Simulation summary

compound  case  method  remark  transition-state energy referenced to the vapour-phase reactant [eV]
the reaction Ru(chd)(CO)3* → Ru(chd)(CO)2* + CO* on Al-terminated RuAl(100) precovered with 1.9 CH3CH(CH2)CH3 per nm²  1.61 nm² cell, chd: 1,3-cyclohexadiene  optB88-vdW//rev-vdW-DF2  the same calculation in rev-vdW-DF2 missed its lab check on clean surfaces' barriers; any barrier to entering the layer is left out; DFT didn't follow the whole path  -1.34